Simulation summary

## monoclinic La$_6$P$_3$As$_2$Bi (space group C2/m)
r²SCAN results
unit cell dimension a: 19.16 Å
lattice parameter b: 4.376 Å
lattice constant c: 8.817 Å

## orthorhombic Cs$_2$AuBi (space group Cmcm)
r²SCAN results
unit cell dimension a: 11.93 Å
lattice parameter b: 8.015 Å
lattice constant c: 7.478 Å
density: 6.239 g cm⁻³
mean distance to the closest neighbouring atom: 3.208 Å
average distance from Au to its 2 nearest neighbors: 2.750 Å